formula & symmetry & case & method & atomic volume [Å3/atom] \\
\hline
Pt$_{3}$SnZrSe$_{10}$ & P3m1, #156 & under 3 GPa pressure & HSE06+D3(BJ) & 20.1 \\
NaScOsH6 & F-43m & - & PBEsol+D3(BJ) & 8.1 \\
InCuRhMg & Pmmm, #47 & - & HISS & 15.7 \\
Ta5Nb3Au2 & Amm2 & - & PET-OMat-S (machine-learned potential) & 18.1 \\
RuBe$_{2}$H$_{6}$ & Fm$\bar{3}$m, #225 & - & DFT-PBEsol & 5.9 \\
RhIrMg$_{4}$Ge$_{2}$ & P$\bar{6}$m2, #187 & - & hybrid DFT (HSE06) & 17.2 \\
WTaS$_{3}$Se & P3m1, #156 & - & rVV10 & 20.0 \\
GaBa$_{3}$O$_{5}$ & I4/mcm, #140 & - & DFT (r2SCAN) & 17.2 \\